Computed values

r2SCAN run on amorphous InGaZnO4, O atom (bonded to 1 In, 1 Ga and 2 Zn; 3.22 Å from the defect) at an O vacancy (charge +2; the missing O was bonded to 2 Ga and 1 Zn; nearest metals Ga at 2.3 Å, Zn at 2.6 Å, Ga at 3.0 Å, Ga at 3.4 Å and Zn at 3.4 Å) (remark: such values missed their lab check; a learned potential made the glass) finished: oxygen-17 quadrupolar coupling C_Q = 3.41 MHz, EFG asymmetry parameter η = 0.23